Computed values

| Formula | Functional | Remark | Log10 of an upper bound on the rate constant in cm³ molecule⁻¹ s⁻¹ (100 °C, high-pressure limit) | Log10 of an upper bound on the rate constant in cm³ molecule⁻¹ s⁻¹ (200 °C, high-pressure limit) | Log10 of an upper bound on the rate constant in cm³ molecule⁻¹ s⁻¹ (300 °C, high-pressure limit) | Log10 of an upper bound on the rate constant in cm³ molecule⁻¹ s⁻¹ (400 °C, high-pressure limit) |
|---|---|---|---|---|---|---|
| homogeneous gas-phase protolytic reaction between Ga(CH3O)2F and CH3OH producing Ga(CH3O)3 and HF | collision-limit rate theory on r²SCAN-D4//ωB97X-D3(BJ) | the same calculation in ωB97M-V missed its lab check on rates; no saddle was found, and the real rate may be far lower | -14.5 | -13.6 | -13.0 | -12.5 |
| protolytic cleavage of a ligand from IrCl(CO)3 by HN(CH3)2 yielding Ir(N(CH3)2)(CO)3 and HCl in the gas phase | collision-limit rate theory on PW6B95-D3(BJ)//ωB97X-D3(BJ) | the same calculation in ωB97M-V missed its lab check on rates; no saddle was found, and the real rate may be far lower | -24.3 | -21.5 | -19.6 | -18.2 |
| exchange reaction GaH2(CH3)(g) + BH3(g) → GaH3(g) + BH2CH3(g) | collision-limit rate theory on CCSD(T)//ωB97X-D3(BJ) | not checked against measurements; no saddle was found, and the real rate may be far lower; the pair may be trapped as a complex | -9.2 | -9.2 | -9.1 | -9.1 |
| exchange reaction CuI(g) + SiH(CH3)3(g) → CuH(g) + SiI(CH3)3(g) | collision-limit rate theory on PW6B95-D3(BJ)//ωB97X-D3(BJ) | not checked against measurements; no saddle was found, and the real rate may be far lower | -19.3 | -17.3 | -15.9 | -15.0 |